[DFT-PBEsol] HfTiN2 (P4/mmm): energy of formation = -1.9 eV per atom